Computed values

r2SCAN+rVV10 run on cubic ZnS(110)/NiSi₃P₄(102) interface finished: work of separation = 1.38 J/m², shortest interfacial contact distance = 2.22 angstrom, interfacial dipole shift = -0.80 eV
r2SCAN+rVV10 with HSE06 band edges run on trigonal La₂O₃(011̄1)/YCuO₂(101̄0) junction finished: valence band offset of the film with respect to the substrate = -0.85 eV, conduction band offset of the film with respect to the substrate = 0.50 eV
r2SCAN+rVV10 run on P42/mnm MgF2(101) on P212121 BaGeO3(001) finished: work of separation = 0.98 J/m², shortest interfacial contact distance = 2.07 angstrom, interfacial dipole shift = 1.75 eV
r2SCAN with HSE06 band edges run on Ni₂In₃ contact on Si(111) (remark: this method failed its lab check) finished: n-type barrier height = 0.56 eV, p-type barrier height = 0.55 eV
r2SCAN with HSE06 band edges run on Fe5Si3 on Ge(111) finished: n-type barrier height = 0.72 eV, p-type barrier height = -0.07 eV
r2SCAN+rVV10 run on R-3m Ba3V2O8(01-12) on P-4m2 AlInP2(100) [zincblende (110)] finished: work of separation = 1.32 J/m², shortest interfacial contact distance = 1.84 angstrom, interfacial dipole shift = -2.44 eV
r2SCAN+rVV10 with HSE06 band edges run on perovskite CaSnO₃(100)/Na₃OCl(110) junction finished: valence band offset of the film with respect to the substrate = -2.93 eV, conduction band offset of the film with respect to the substrate = -2.38 eV
r2SCAN with HSE06 band edges run on Ag₃Sn contact on Ge(001) (remark: this method failed its lab check) finished: n-type barrier height = 0.66 eV, p-type barrier height = -0.01 eV